Calculated properties

According to r2SCAN+rVV10, ZnEuSb2 (P4/nmm) has a mean atoms-in-molecules (AIM) charge on Eu of 1.31 e, a mean atoms-in-molecules (AIM) charge on Zn of 0.23 e and a mean atoms-in-molecules (AIM) charge on Sb of -0.77 e.